Computed values

monoclinic Mo2Cu3O10 [P21/c] by r²SCAN (remark: without LO-TO splitting) => top zone-centre optical mode 976 cm^-1
rhombohedral CrF3 (chromic fluoride) [R-3c] by PBEsol+U (remark: without LO-TO splitting) => top zone-centre optical mode 637 cm^-1
hexagonal Al3Hf5 [P63/mcm] by r²SCAN (remark: has imaginary modes; without LO-TO splitting) => top zone-centre optical mode 361 cm^-1
LiHoS2 [R-3m] by r²SCAN (remark: without LO-TO splitting) => top zone-centre optical mode 291 cm^-1
rhombohedral Ta4PbO11 [R32] by r²SCAN (remark: without LO-TO splitting) => top zone-centre optical mode 893 cm^-1
tetragonal SnF4 (stannic fluoride) [I41/amd] by r²SCAN (remark: without LO-TO splitting) => top zone-centre optical mode 589 cm^-1
orthorhombic GaZnON [Pmc21] by r²SCAN (remark: without LO-TO splitting) => top zone-centre optical mode 714 cm^-1
monoclinic PtAgF5 [C2/c] by r²SCAN (remark: without LO-TO splitting) => top zone-centre optical mode 582 cm^-1